Computed values

HSE06 gives Ba2HfS4 [I4/mmm] a ΔE_f of -2.1 eV per atom. SCAN+rVV10 gives In2Al5As4P3 [R3m] (remark: doubtful: it includes the strain energy of another functional's geometry) a ΔE_f of -0.5 eV per atom.